Calculations on orthorhombic CuAgHgSiSe$_2$Te$_2$ (Aem2) with MACE-MPA-0+D3(BJ) (machine-learned potential) yield a shear modulus (Hill average) of 13.37 GPa, a Young's modulus (Hill average) of 36.78 GPa, a highest zone-centre vibration of the computed cell of 359.2 cm⁻¹, a Poisson's ratio (Hill average) of 0.376, a longitudinal speed of sound in a polycrystal of 3.244 km/s and a transverse speed of sound in a polycrystal of 1.448 km/s.
Calculations on orthorhombic MgCdPt$_4$Ga$_2$ (Cmmm) with PET-MAD-S 1.6 (machine-learned potential) (remark: doubtful: the cell is unstable against strain in DFT) yield a shear modulus (Hill average) of 23.55 GPa, a Young's modulus (Hill average) of 67.25 GPa, a Poisson's ratio (Hill average) of 0.428, a longitudinal speed of sound in a polycrystal of 3.638 km/s, a transverse speed of sound in a polycrystal of 1.292 km/s and an elastic Debye temperature of 175.1 K.
With PET-OMat-S (machine-learned potential), we obtain for TiNbMnRu (F-43m) a shear modulus (Hill average) of 95.81 GPa, a Young's modulus (Hill average) of 249.0 GPa, an elastic constant C11 of 386.8 GPa, an elastic constant C12 of 117.1 GPa, an elastic constant C44 of 76.01 GPa and a Poisson's ratio (Hill average) of 0.299.
Calculations on rhombohedral NaAl$_2$TaO$_6$ (R$\bar{3}$) with PBEsol yield a shear modulus (Hill average) of 81.65 GPa, a Young's modulus (Hill average) of 206.6 GPa, an elastic constant C11 of 266.5 GPa, an elastic constant C12 of 75.03 GPa, an elastic constant C13 of 68.86 GPa and an elastic constant C33 of 372.1 GPa.